Computed values

Tl<sub>3</sub>Au<sub>2</sub>Br<sub>7</sub> in I4/mmm | r²SCAN+rVV10 | unscreened plasma frequency: 2.88 eV | square root of the mean-square Fermi velocity: 8.94 ×10⁵ m/s | ρ<sub>0λ</sub> product: 53.2 ×10⁻¹⁶ Ω m² | lowest free-carrier plasma energy: 0.17 eV | largest principal plasma frequency: 3.53 eV | resistivity–mean free path product along the best axis: 35.5 ×10⁻¹⁶ Ω m²
BaGeOF<sub>4</sub> in Pbcm | r²SCAN | m<sub>h</sub>* (∥ c): 0.68 m0 | m<sub>h</sub>* (∥ b): 28 m0
RuIrZnGa in F-43m | r²SCAN | magnetisation μ<sub>0M</sub>: 0.040 T | spin polarization of the density of states at the Fermi level: -14 %
RhGeF<sub>6</sub> in P-1 | r²SCAN | effective density of states in the valence band at 300 K: 3.1e+20 cm⁻³ | energy separation to the next valence band of the same spin: 0.28 eV | energy spacing ΔE between the α- and β-spin valence-band tops: 0.12 eV